Calculated properties

Formula  Space group  Theory  Result
VTl2LiO4  Cmc21, no. 36  r²SCAN shifted to the HSE06 gap  refractive index n (λ → ∞) 2.16; clamped-ion dielectric permittivity ε(∞) 4.67; real part of the complex refractive index at 589 nm 2.25; birefringence in the long-wavelength limit 0.043; birefringence Δn at 589 nm 0.048; Abbe number 18
C6H12O6  P21, no. 4  r²SCAN+rVV10 shifted to the HSE06 gap  refractive index n (λ → ∞) 1.59; clamped-ion dielectric permittivity ε(∞) 2.52; real part of the complex refractive index at 589 nm 1.60; birefringence in the long-wavelength limit 0.020; birefringence Δn at 589 nm 0.021; Abbe number 82
In2SrSi2O8  P21/c, no. 14  r²SCAN shifted to the HSE06 gap  refractive index n (λ → ∞) 1.66; clamped-ion dielectric permittivity ε(∞) 2.75; real part of the complex refractive index at 589 nm 1.68; birefringence in the long-wavelength limit 0.022; birefringence Δn at 589 nm 0.023; Abbe number 48
AgZnVO4  I-4  r²SCAN shifted to the HSE06 gap  refractive index n (λ → ∞) 1.98; clamped-ion dielectric permittivity ε(∞) 3.90; real part of the complex refractive index at 589 nm 2.04; birefringence in the long-wavelength limit 0.031; birefringence Δn at 589 nm 0.041; Abbe number 19
TaCuO3  C2/m, no. 12  r²SCAN shifted to the HSE06 gap  refractive index n (λ → ∞) 2.16; clamped-ion dielectric permittivity ε(∞) 4.66; real part of the complex refractive index at 589 nm 2.26; birefringence in the long-wavelength limit 0.140; birefringence Δn at 589 nm 0.159; Abbe number 12
W2MoSe6  P-6m2  r²SCAN shifted to the HSE06 gap + SOC  refractive index n (λ → ∞) 3.44; clamped-ion dielectric permittivity ε(∞) 11.8; real part of the complex refractive index at 589 nm 4.14; birefringence in the long-wavelength limit 0.731; birefringence Δn at 589 nm 1.330; photon energy hν at the 1 per micron onset of direct absorption 1.70 eV
Au2CaS2  I41/amd, no. 141  r²SCAN shifted to the HSE06 gap  refractive index n (λ → ∞) 2.68; clamped-ion dielectric permittivity ε(∞) 7.21; real part of the complex refractive index at 589 nm 3.06; birefringence in the long-wavelength limit 0.025; birefringence Δn at 589 nm 0.181; photon energy hν at the 1 per micron onset of direct absorption 2.12 eV
MoRbO2F3  Imma, no. 74  r²SCAN shifted to the HSE06 gap  refractive index n (λ → ∞) 1.68; clamped-ion dielectric permittivity ε(∞) 2.83; real part of the complex refractive index at 589 nm 1.71; birefringence in the long-wavelength limit 0.237; birefringence Δn at 589 nm 0.261; Abbe number 36
Rb2ThBr4F2  C2/m  r²SCAN+rVV10 shifted to the HSE06 gap  refractive index n (λ → ∞) 1.72; clamped-ion dielectric permittivity ε(∞) 2.96; real part of the complex refractive index at 589 nm 1.75; birefringence in the long-wavelength limit 0.108; birefringence Δn at 589 nm 0.122; Abbe number 36
Sr4AsS2Cl  I4/mmm, no. 139  r²SCAN+rVV10 shifted to the HSE06 gap  refractive index n (λ → ∞) 2.25; clamped-ion dielectric permittivity ε(∞) 5.06; real part of the complex refractive index at 589 nm 2.57; birefringence in the long-wavelength limit 0.033; birefringence Δn at 589 nm 0.006; photon energy hν at the 1 per micron onset of direct absorption 1.93 eV
TaAg3F8  C2/c, no. 15  r²SCAN shifted to the HSE06 gap  refractive index n (λ → ∞) 1.68; clamped-ion dielectric permittivity ε(∞) 2.83; real part of the complex refractive index at 589 nm 1.70; birefringence in the long-wavelength limit 0.017; birefringence Δn at 589 nm 0.018; Abbe number 48
Hg2NBr  P63/mmc, no. 194  r²SCAN+rVV10 shifted to the HSE06 gap  refractive index n (λ → ∞) 2.16; clamped-ion dielectric permittivity ε(∞) 4.65; real part of the complex refractive index at 589 nm 2.26; birefringence in the long-wavelength limit 0.012; birefringence Δn at 589 nm 0.017; photon energy hν at the 1 per micron onset of direct absorption 3.16 eV
C10H21NO7  P21, no. 4  r²SCAN+rVV10 shifted to the HSE06 gap  refractive index n (λ → ∞) 1.57; clamped-ion dielectric permittivity ε(∞) 2.45; real part of the complex refractive index at 589 nm 1.58; birefringence in the long-wavelength limit 0.053; birefringence Δn at 589 nm 0.058; Abbe number 69
LiNpMo2O8  C2  r²SCAN shifted to the HSE06 gap  refractive index n (λ → ∞) 2.39; clamped-ion dielectric permittivity ε(∞) 5.73; real part of the complex refractive index at 589 nm 2.34; birefringence in the long-wavelength limit 0.215; birefringence Δn at 589 nm 0.644; photon energy hν at the 1 per micron onset of direct absorption 1.67 eV
LiTlCaO3  P21/m  r²SCAN shifted to the HSE06 gap  refractive index n (λ → ∞) 2.09; clamped-ion dielectric permittivity ε(∞) 4.37; real part of the complex refractive index at 589 nm 2.20; birefringence in the long-wavelength limit 0.133; birefringence Δn at 589 nm 0.157; photon energy hν at the 1 per micron onset of direct absorption 2.76 eV
RbCsHBr3  Cmcm, no. 63  r²SCAN+rVV10 shifted to the HSE06 gap  refractive index n (λ → ∞) 1.62; clamped-ion dielectric permittivity ε(∞) 2.63; real part of the complex refractive index at 589 nm 1.65; birefringence in the long-wavelength limit 0.144; birefringence Δn at 589 nm 0.159; Abbe number 35
VKCs2Br6  Fm-3m, no. 225  r²SCAN+U+rVV10 shifted to the HSE06 gap  refractive index n (λ → ∞) 1.78; clamped-ion dielectric permittivity ε(∞) 3.16; real part of the complex refractive index at 589 nm 1.83; Abbe number 19; photon energy hν at the 1 per micron onset of direct absorption 2.89 eV; calculated offset of the absorption onset above the band gap 0.07 eV
TlYCdCl6  P-31c  r²SCAN+rVV10 shifted to the HSE06 gap  refractive index n (λ → ∞) 1.80; clamped-ion dielectric permittivity ε(∞) 3.25; real part of the complex refractive index at 589 nm 1.84; birefringence in the long-wavelength limit 0.007; birefringence Δn at 589 nm 0.008; Abbe number 30
Mo3TiK2O12  R-3m, no. 166  r²SCAN shifted to the HSE06 gap  refractive index n (λ → ∞) 2.38; clamped-ion dielectric permittivity ε(∞) 5.67; real part of the complex refractive index at 589 nm 2.57; birefringence in the long-wavelength limit 0.062; birefringence Δn at 589 nm 0.060; Abbe number 9.3
CaLiBrCl2  P21/m, no. 11  r²SCAN+rVV10 shifted to the HSE06 gap  refractive index n (λ → ∞) 1.69; clamped-ion dielectric permittivity ε(∞) 2.85; real part of the complex refractive index at 589 nm 1.71; birefringence in the long-wavelength limit 0.006; birefringence Δn at 589 nm 0.006; Abbe number 42
InBr2Cl  C2, no. 5  r²SCAN+rVV10 shifted to the HSE06 gap  refractive index n (λ → ∞) 1.94; clamped-ion dielectric permittivity ε(∞) 3.77; real part of the complex refractive index at 589 nm 1.99; birefringence in the long-wavelength limit 0.033; birefringence Δn at 589 nm 0.037; Abbe number 24
CuCaSrO3  Imm2, no. 44  r²SCAN shifted to the HSE06 gap  refractive index n (λ → ∞) 2.12; clamped-ion dielectric permittivity ε(∞) 4.49; real part of the complex refractive index at 589 nm 2.26; birefringence in the long-wavelength limit 0.622; birefringence Δn at 589 nm 0.878; photon energy hν at the 1 per micron onset of direct absorption 3.53 eV
Rb3Re2NCl10  I4/mmm  r²SCAN+rVV10 shifted to the HSE06 gap  refractive index n (λ → ∞) 1.96; clamped-ion dielectric permittivity ε(∞) 3.85; real part of the complex refractive index at 589 nm 2.09; birefringence in the long-wavelength limit 0.197; birefringence Δn at 589 nm 0.284; photon energy hν at the 1 per micron onset of direct absorption 2.38 eV
Ca3PN  Pnma, no. 62  r²SCAN shifted to the HSE06 gap  refractive index n (λ → ∞) 2.52; clamped-ion dielectric permittivity ε(∞) 6.34; real part of the complex refractive index at 589 nm 2.81; birefringence in the long-wavelength limit 0.025; birefringence Δn at 589 nm 0.062; photon energy hν at the 1 per micron onset of direct absorption 2.23 eV